First-principles data

formula	symmetry	functional	remark	alloy formation enthalpy from the Cm parent compounds YSc2In2N5 and YSc2Al2N5 [meV per atom]
YSc2AlInN5	Cm	HSE06	doubtful: it includes the strain energy of another functional's geometry	19.02